DFT results

RhO₂* dissociation to RhO* + O* at the (100) surface of rhodium was studied in r2SCAN+rVV10//rev-vdW-DF2 (remark: the same calculation in rev-vdW-DF2 missed its lab check), where its activation barrier from the adsorbed reactant equals 0.52 eV.
CH₃N(CH₂)CH₃_ads → CH₃N(CH₂)CH₂_ads + H_ads on aluminum-terminated NiAl(100) was studied in RPBE//rev-vdW-DF2, where its activation barrier from the adsorbed reactant equals 1.24 eV.
CH₂CH* dissociation to C₂H₂* + H* at the (100) surface of iridium was studied in RPBE//rev-vdW-DF2, where its activation barrier from the adsorbed reactant equals 0.26 eV.
the reaction Hf(MeCp)(NH)* → Hf(MeCp)* + NH* on Hf/N-terminated HfN(100) was studied in r2SCAN+rVV10//rev-vdW-DF2 (remark: the same calculation in rev-vdW-DF2 missed its lab check), where its activation barrier from the adsorbed reactant equals 2.43 eV.
bond scission in Ni(CH₂CHCH₂)₂* giving Ni(CH₂CHCH₂)* and CH₂CHCH₂* on the Si-terminated (111) facet of NiSi₂ bearing 15.6 Si adatoms per nm² (1.15 nm² cell) was studied in RPBE//rev-vdW-DF2, where its activation barrier from the adsorbed reactant equals 0.06 eV, its energy of the transition state relative to the gas-phase reactant equals -0.48 eV and its energy of the transition state less that on the clean surface, both relative to the gas equals 0.96 eV.
Within rev-vdW-DF2, the reaction H2O* → OH* + H* on Si-terminated PtSi(011) (axes b < a < c) precovered with 7.6 O per nm² (1.58 nm² cell) (remark: this method missed its lab check on clean surfaces' barriers; the surface itself rearranges; the layer rearranges into a lower form than its reference; the layer has a lower arrangement that the search missed; counts from the reactant's rearranged layer; may include a further rebuilding of the surface) is found to have an activation barrier from the adsorbed reactant of 0.64 eV.
Within r2SCAN+rVV10//rev-vdW-DF2, AlH₂Cl_ads → AlH₂_ads + Cl_ads on aluminum-terminated Ni₂Al₃(101̄1) (remark: the same calculation in rev-vdW-DF2 missed its lab check) is found to have an activation barrier from the adsorbed reactant of 0.13 eV and an energy of the transition state relative to the gas-phase reactant of -2.35 eV.
the surface reaction SiClN(CH₃)₂_ads → N(CH₃)₂_ads + SiCl_ads on Mo₅Si₃(110), Si termination was studied in rev-vdW-DF2 (remark: this method missed its lab check), where its activation barrier from the adsorbed reactant equals 0.91 eV.